First-principles data

r2SCAN gives an O atom (bonded to 2 In and 2 Zn; 2.89 Å from the defect) at interstitial H (charge +1; as a hydroxyl; nearest metals Zn at 2.4 Å, In at 2.6 Å, Ga at 2.6 Å, In at 2.8 Å and In at 2.9 Å) in melt-quenched amorphous InGaZnO₄ (quench rate 270 K/ps) (remark: such values missed their lab check; a learned potential made the glass) a C_Q(¹⁷O) of -2.02 MHz and an electric field gradient asymmetry parameter of 0.76.